Computed values

Q: What does r2SCAN give for Hf3Zn2In in P4/mmm?
A: The incompressibility is 113 GPa.

Q: What does r2SCAN+rVV10 give for a neutral missing vanadium atom (Va_V) (site 2 of 2) in V2CrGaO6 in R3 (pure-element reservoirs, 40-atom supercell) (remark: doubtful: it includes the strain energy of another functional's geometry)?
A: The E_f is 3.98 eV.

Q: What does r2SCAN give for the (100) facet of Li2BaSiTe4 in I-42m (thickness t = 7.5 Å)?
A: The calculated minimum direct band gap is 2.023 eV.

Task: estimate the r2SCAN result for neutral aluminum on the cobalt site (AlCo) in Co2AlGe in Fm-3m (supercell size: 32 atoms) (remark: doubtful).
Answer: net spin magnetisation per cell 10.35 Bohr magnetons

Q: What does PBEsol give for an indium atom occupying a gallium lattice site (InGa) in Ba4SrGaAl5 in P-6m2 (1 of 4 replaced)?
A: The substitution energy is -0.39 eV.

Task: estimate the r2SCAN result for GaAlNAs in P222_1.
Answer: a-axis length 5.027 Å, unit-cell edge length b 5.046 Å and c-axis lattice parameter 5.061 Å

Task: estimate the optB88-vdW result for Re substituting for Mn in K2MnCl4Br2 in I4/mmm (1 in 4) (remark: doubtful: it includes the strain energy of another functional's geometry).
Answer: substitution energy 1.46 eV

Task: estimate the HSE06 result for the neutral oxygen interstitial (O_i) in In2NP in Cm (pure-element reservoirs, 36-atom supercell) (remark: doubtful: it includes the strain energy of another functional's geometry).
Answer: E_f -1.40 eV

Task: estimate the r2SCAN result for a chlorine atom occupying an oxygen lattice site (ClO) in BaSc2O4 in I4_1/amd (1 of 16 replaced).
Answer: net spin magnetisation per cell 1 Bohr magnetons and maximum local spin moment 0.178 Bohr magnetons

Task: estimate the PBEsol result for ordered Mg0.5Zn0.5Se0.75Te0.25 in Cm.
Answer: polycrystalline shear wave velocity 2.074 km/s and Debye temperature (elastic) 234.8 K

Task: estimate the PBEsol result for the (001) facet of La3Ru2Cu4 in C2/m (thickness t = 8.0 Å).
Answer: surface energy 1.09 J m⁻²

Q: What does r2SCAN give for Mo substituting for Ti in geikielite (MgTiO3) in R-3 (1 in 8)?
A: The net spin magnetisation per cell is 2 Bohr magnetons.

Q: What does PBEsol give for a slab cut parallel to the (100) plane of HfMo2Ga2 (ca. 10 Å thick, in the ordered crystal's own setting, outermost Ga sites occupied by Sn)?
A: The avg. NN distance r_NN is 2.604 Å, the thickness d from the bottommost to the topmost atom is 9.496 Å and the distance from a substituent to the closest unsubstituted atom of the slab is 2.758 Å.

Q: What does DD-RSH-CAM give for BaCdOSe in P6_3mc?
A: The calculated width of the largest electronic gap close to E_F is 3.309 eV and the calculated HOMO-LUMO energy gap ΔE_HL is 3.309 eV.

Task: estimate the PET-OMat-S (machine-learned potential) result for the (110) surface of NbRuRhAl in P4mm (6.3 Å film).
Answer: surface energy 2.00 J m⁻²

Task: estimate the vdW-DF-cx result for the (110) facet of MgPtAs in F-43m (thickness t = 8.6 Å).
Answer: D(E) averaged from about 0.2 eV below to about 0.2 eV above E_F 0.382 states/eV per atom